Calculated properties

Calculations on rhombohedral Mn₂Fe₃Pt₃ (space group R3m) (3 GPa) with DFT (r2SCAN) yield a density of states within about 0.4 eV of the Fermi level of 0.601 states/eV per atom and a largest spin moment on one atom of 3.746 μB.

Calculations on orthorhombic Hf₂Ta₃Al₆ (space group Cmmm) with MN12-L yield a density of states within about 0.4 eV of the Fermi level of 0.474 states/eV per atom.

Calculations on cubic Mo₁₂Co₃Ir (space group Fm-3) with DFT (r2SCAN) yield a density of states within about 0.4 eV of the Fermi level of 0.874 states/eV per atom, a spin polarisation near the Fermi level of -19.92 % and a largest spin moment on one atom of 1.750 μB.

With hybrid DFT (HSE06), we obtain for hexagonal NpAlGa (space group P6₃/mmc) a density of states within about 0.4 eV of the Fermi level of 0.494 states/eV per atom, a spin polarisation near the Fermi level of 18.05 % and a largest spin moment on one atom of 3.765 μB.

With DFT (LDA), we obtain for orthorhombic BaSrAg₂PSb (space group Imm2) (at the lattice parameters of BaSrAg₂AsSb) a density of states within about 0.4 eV of the Fermi level of 0.107 states/eV per atom.

Calculations on ScPd2Ni (space group P4/mmm) (no spin) with BEEF-vdW yield a density of states within about 0.4 eV of the Fermi level of 0.913 states/eV per atom.

Calculations on orthorhombic MnRhAsO (space group Pmmn) (ferromagnetic alignment) with WC yield a density of states within about 0.4 eV of the Fermi level of 0.488 states/eV per atom and a largest spin moment on one atom of 3.695 μB.

With DFT (r2SCAN), we obtain for orthorhombic Ti₃Mo₅ (space group Pbam) a density of states within about 0.4 eV of the Fermi level of 0.888 states/eV per atom and an energy relative to the Cmmm structure of 34.13 meV/atom.

Calculations on HfV2Ta6C6 (space group Immm) with DFT (r2SCAN) yield a density of states within about 0.4 eV of the Fermi level of 0.431 states/eV per atom.

Calculations on cubic FeIr₃ (space group Pm-3m) (+1.6% uniaxial deformation along [001], cell otherwise fixed) with DFT (PBEsol) yield a density of states within about 0.4 eV of the Fermi level of 1.113 states/eV per atom, a largest spin moment on one atom of 2.344 μB, a magnetocrystalline anisotropy (positive for an easy axis) of -1.551 meV/atom, a magnetocrystalline anisotropy per volume (positive for an easy axis) of -18.28 MJ/m³, an orbital moment of the most magnetic element of 0.117 μB and an energy relative to the unstrained cell of 5.039 meV/atom.

Calculations on Mn5Co3B8 (space group Cm) with DFT (r2SCAN) (remark: doubtful: the average over energy may be far from the value at the Fermi level itself, and can even change the other way) yield a density of states within about 0.4 eV of the Fermi level of 0.450 states/eV per atom.

Calculations on orthorhombic CaMgW₄O₁₀ (space group Amm2) with DFT (PBEsol) yield a density of states within about 0.4 eV of the Fermi level of 0.452 states/eV per atom.

Calculations on monoclinic Ge₈Bi₂AsP₃ (space group Pm) (at the lattice parameters of Sn₈Bi₂AsP₃) with DFT (r2SCAN) yield a density of states within about 0.4 eV of the Fermi level of 0.331 states/eV per atom.

Calculations on TaPtSe4 (space group P-3m1) (P-3m1 order with 0% unlike pairs) with LAK yield a density of states within about 0.4 eV of the Fermi level of 0.284 states/eV per atom.

With rMS-RPBEl, we obtain for monoclinic PdPtBi₂O₈ (space group P2/m) ((100)-plane biaxial strain: +1%) a density of states within about 0.4 eV of the Fermi level of 0.349 states/eV per atom.

Calculations on cubic dicobalt phosphide (space group Fm-3m) with MS0 yield a density of states within about 0.4 eV of the Fermi level of 0.430 states/eV per atom.